Task: estimate the optB88-vdW result for orthorhombic Sr2Bi2O7 (space group Imma) (-2.4% uniaxial strain along [001]).
Answer: energy relative to the unstrained structure 4.323 meV/atom and applied uniaxial stress (σ > 0 for tension) -3.664 GPa

Q: What does HSE06+BSE give for ScInN2 (space group P-4m2) (+0.75% uniaxial strain along [001])?
A: The n(589 nm) with excitonic effects is 2.813.

Q: What does r2SCAN give for rhombohedral Pb4SnSTe4 (space group R-3m) (+2% biaxial strain in the (10-10) plane, other dimensions held)?
A: The minimum optical phonon frequency ω_min at the Γ point (imaginary modes negative) is -51.36 cm^-1.

Q: What does r2SCAN give for rhombohedral RhSc2AlS6 (space group R-3)?
A: The hole effective mass (harmonic mean over directions) is 0.787 mₑ, the highest zone-center phonon frequency of the computed cell is 357.4 cm^-1 and the mixing energy relative to RhAl3S6 and RhSc3S6 in the R-3 structure is 37.09 meV/atom.

Q: What does MACE-MPA-0 (machine-learned potential) give for Mg3Zn2O5 (space group C2/m) (-1.5% biaxial strain in the (010) plane)?
A: The mean atomic volume is 9.7 A^3/atom.

Q: What does HSE12s give for cubic V3PtN (space group Pm-3m)?
A: The density of states N(E) averaged over approximately E_F ± 0.2 eV is 0.753 states/eV per atom, the elastic stiffness constant C11 is 110.5 GPa, the elastic stiffness constant C12 is 326.0 GPa and the elastic stiffness constant C44 is 73.38 GPa.

Q: What does r2SCAN give for Hf2RhAu3 (space group P4mm) (+1% uniaxial strain along [110])?
A: The a-axis lattice constant is 3.519 angstrom, the length of lattice vector c is 8.656 angstrom, the crystal density is 16.28 g cm⁻³, the mean NN distance is 2.815 angstrom, the shortest Au–neighbor distance in the first coordination shell is 2.792 angstrom and the first-shell Au bond distance (max.) is 3.013 angstrom.

Q: What does PBEsol give for tetragonal AlPS4 (space group I-4)?
A: The direction-averaged n(0) is 2.336 and the birefringence (n_e − n_o) is 0.037.